Calculated properties

We ran r²SCAN on r²SCAN+rVV10 geometries on a surface Ru atom (bonded to 9 Ru, and to 2 C and Cr of the adsorbate; 0.2 Å above the adsorbate-free surface's top heavy atom; one of 3 alike) beside intact adsorbed Cr(CO)6 on bare Ru(0001) slab (θ = 0.99 nm⁻²) (remark: at best metastable, as a reacted form is lower) and found that its Bader charge of Ru (ground state) is 0.13 e and its Bader charge of Ru (with the core hole, counting its charge) is -0.16 e.

We ran RPBE on rescaled rev-vdW-DF2 geometries on Ag at one N site 4.3 Å deep in the TiN(100) slab (remark: the same calculation in rev-vdW-DF2 missed its lab check on pure metals) and found that its substitution energy (Ag taken from solid Ag, N returned to gaseous NH3 minus 3/2 H2) is 7.40 eV.